Computed values

Crystal  Case  Method  Remark  Energy of the segregated solute minus that of the solute on a substitutional site in bulk Mo [eV]
V at the Σ3 (111)[1-10] symmetric tilt grain boundary in bcc Mo  substituting on the most open Mo site, one solute atom per 0.69 nm²  r²SCAN  this method missed its lab check  0.42